Calculated properties

PbMgSe2 [R3m]
functional: rVV10
lowest optical phonon at the zone centre (negative if imaginary): 33.76 cm⁻¹

alpha-TiPt, +2% isotropic strain within the (001) plane
functional: EAM (force field)
lowest optical phonon at the zone centre (negative if imaginary): 48.23 cm⁻¹

HfNb₃PdIn [No. 1]
functional: PBEsol
lowest optical phonon at the zone centre (negative if imaginary): 51.67 cm⁻¹

CuGa₃As₂Te₂ [No. 115]
functional: PET-OMat-S+D3(BJ) (machine-learned potential)
lowest optical phonon at the zone centre (negative if imaginary): 48.20 cm⁻¹